DFT results

Ni₂Si₂Y [I4/mmm], under biaxial strain of -2% in the (110) plane by r2SCAN => lowest q = 0 optical phonon frequency ν_opt (minus sign if imaginary) 120.7 cm-1
ordered In₀.₇₅Al₀.₂₅Sb [Pm], keeping the Ga₃AlSb₄ lattice by PET-OMat-S+D3(BJ) (machine-learned potential) => lowest q = 0 optical phonon frequency ν_opt (minus sign if imaginary) -29.34 cm-1
CCrTa [P3m1] by r2SCAN (remark: doubtful: the cells may be in different spin or electronic states, so their differences needn't come from the stated change) => lowest q = 0 optical phonon frequency ν_opt (minus sign if imaginary) 188.8 cm-1
TaNbPt2S6Se2 [Cm] by r2SCAN+D3(BJ) => lowest q = 0 optical phonon frequency ν_opt (minus sign if imaginary) 16.50 cm-1
Ba2TlSbO6 [I4/m], at 8 GPa by HSE12s+SOC => lowest q = 0 optical phonon frequency ν_opt (minus sign if imaginary) 50.08 cm-1
Pt₄Ti₃ [I4/mmm], keeping the Ti₃Cu₄ lattice by PBEsol => lowest q = 0 optical phonon frequency ν_opt (minus sign if imaginary) 80.94 cm-1
mercury selenide [Pnma], biaxially strained by -2.25% in the (100) plane, cell otherwise fixed by r2SCAN+D3(BJ) => lowest q = 0 optical phonon frequency ν_opt (minus sign if imaginary) 15.66 cm-1
Ta2PdAuAl2 [C2/m] by EAM (force field) (remark: doubtful: it relaxed to a cell whose proportions differ from the given one's by over 8%) => lowest q = 0 optical phonon frequency ν_opt (minus sign if imaginary) -60.88 cm-1